clean (10-10) surface of AlN, surface N atom (bonded to 3 Al, and to C of the adsorbate; 0.1 Å below the adsorbate-free surface's top heavy atom) beside intact adsorbed CoCp(CO)2, adsorbate coverage of 1.08 per nm² / r2SCAN on r2SCAN+rVV10 geometries / ground-state q$_{Bader}$(N): -1.96 e / atoms-in-molecules (AIM) charge on N with the core vacancy present and its charge counted: -1.57 e